{"compound": "tetragonal Sc9MgZr2", "space_group": "P4/mmm", "method": "r2SCAN", "mean Bader basin volume (Sc) [Å³]": 19.3, "mean Bader basin volume (Mg) [Å³]": 28.8, "mean Bader basin volume (Zr) [Å³]": 45.4}
{"compound": "BaSrMgCl6", "space_group": "P-31c", "method": "r2SCAN+rVV10", "mean Bader basin volume (Ba) [Å³]": 28.2, "mean Bader basin volume (Sr) [Å³]": 18.8, "mean Bader basin volume (Mg) [Å³]": 5.5, "mean Bader basin volume (Cl) [Å³]": 35.7}
{"compound": "La3RuCu", "space_group": "P-1", "method": "r2SCAN", "mean Bader basin volume (La) [Å³]": 28.2, "mean Bader basin volume (Ru) [Å³]": 28.5, "mean Bader basin volume (Cu) [Å³]": 24.5}
{"compound": "Rb6BaCl8", "space_group": "Fm-3m", "method": "r2SCAN+rVV10", "mean Bader basin volume (Rb) [Å³]": 29.0, "mean Bader basin volume (Ba) [Å³]": 26.9, "mean Bader basin volume (Cl) [Å³]": 39.2}